Computed values

Within DFT (PBEsol), Cd4PtCu [P4/mmm, #123] is found to have a density of states within about 0.4 eV of the Fermi level of 0.389 states/eV per atom and a highest zone-centre vibration of the computed cell of 171.1 cm⁻¹.
CuFe3Co [P2/m, #10] was studied in AM05, where its density of states within about 0.4 eV of the Fermi level equals 1.145 states/eV per atom, its spin polarisation near the Fermi level equals -20.37 % and its largest spin moment on one atom equals 2.396 μB.
Within HSE06 hybrid DFT, Sn2TlMn3Ti6 [Cmmm, #65] is found to have a density of states within about 0.4 eV of the Fermi level of 0.499 states/eV per atom.
RuFeSc2 [P4/mmm, #123] was studied in HSE06 hybrid DFT, where its density of states within about 0.4 eV of the Fermi level equals 0.379 states/eV per atom, its spin polarisation near the Fermi level equals 14.56 % and its largest spin moment on one atom equals 3.101 μB.
Within N12, Ir2VTaO8 [Immm, #71] (+1% biaxial strain parallel to (001), zero out-of-plane strain) is found to have a density of states within about 0.4 eV of the Fermi level of 0.509 states/eV per atom, a largest spin moment on one atom of 0.000 μB, an energy relative to the unstrained cell of 4.339 meV/atom and a mean in-plane stress, positive in tension of 7.010 GPa.
Ti2ZnAl3 [P63/mmc] (on the lattice of Sc2ZnAl3) was studied in r2SCAN meta-GGA, where its density of states within about 0.4 eV of the Fermi level equals 0.661 states/eV per atom.
NbTiSi4 [P-1, #2] was studied in WC, where its density of states within about 0.4 eV of the Fermi level equals 0.433 states/eV per atom.
Zr2HfSc3P6 [C2/m, #12] was studied in AM05, where its density of states within about 0.4 eV of the Fermi level equals 0.364 states/eV per atom.
SnNi10Si [C2/m, #12] was studied in BLYP, where its density of states within about 0.4 eV of the Fermi level equals 1.277 states/eV per atom, its spin polarisation near the Fermi level equals -11.57 % and its largest spin moment on one atom equals 0.123 μB.
WC-type vanadium(III) nitride was studied in DFT-LDA, where its density of states within about 0.4 eV of the Fermi level equals 0.239 states/eV per atom.
PtScLi [P2_1/m, #11] was studied in HISS+SOC, where its density of states within about 0.4 eV of the Fermi level equals 0.400 states/eV per atom.
Hf3Sc3Ru4Ga2 [I4/mmm] was studied in OFR2, where its density of states within about 0.4 eV of the Fermi level equals 0.306 states/eV per atom and its energy of mixing from Sc3Ru2Ga and Hf3Ru2Ga in the P4/mmm structure equals -57.87 meV/atom.
Within r²SCAN+D3(BJ), Zr4S5Te3 [P3m1, #156] is found to have a density of states within about 0.4 eV of the Fermi level of 0.285 states/eV per atom, a shear modulus (Hill average) of 18.90 GPa, a Young's modulus (Hill average) of 47.47 GPa, an elastic constant C11 of 104.9 GPa, an elastic constant C12 of 23.53 GPa and an elastic constant C13 of 10.77 GPa.
Within r2SCAN meta-GGA, Fe2P-type Pt2Ge is found to have a density of states within about 0.4 eV of the Fermi level of 0.221 states/eV per atom.
PtPdGe2 [Pmn2_1, #31] was studied in DFT (PBEsol), where its density of states within about 0.4 eV of the Fermi level equals 0.282 states/eV per atom, its shear modulus (Hill average) equals 59.35 GPa, its Young's modulus (Hill average) equals 157.9 GPa, its highest zone-centre vibration of the computed cell equals 248.5 cm⁻¹, its energy of mixing from PtGe and PdGe in the Pnma structure equals -12.04 meV/atom and its Poisson's ratio (Hill average) equals 0.331.
Within mBEEF, CaMn2NAs [Cmcm] (remark: not the ground state) is found to have a density of states within about 0.4 eV of the Fermi level of 0.599 states/eV per atom, a spin polarisation near the Fermi level of 8.71 % and a largest spin moment on one atom of 1.999 μB.